DFT results

Compound; Case; Functional; Remark; Result
Si(111):Cl with one Cl per top Si; etch step Cl2(g) → Cl (held as an anion, near the surface but with no covalent bond to it) + Cl (on its neighbour Si and a further Si), with the surface's Si-Si parted (the first reaction of Cl2 near the Si-Si back bond of (*Si)3SiCl), 1.15 nm² slab cell; RPBE//r2SCAN+rVV10; not checked against measurements; "pre-reaction adsorption energy, negative for a bound state 0.08 eV; reaction energy relative to the separated reactants 2.30 eV"
α-cristobalite SiO₂(101) surface with a coverage of 4.9 F/nm²; "etch step (*O)SiF3 + CF2(g) → SiF3-CF2-*O (CF2 inserting into the Si-O back bond; once the site has reacted with 2 HF), A_cell = 1.63 nm²"; RPBE//r2SCAN+rVV10; not checked against measurements; "pre-reaction adsorption energy (negative = favorable) -0.07 eV; product energy relative to the separated reactants -0.50 eV"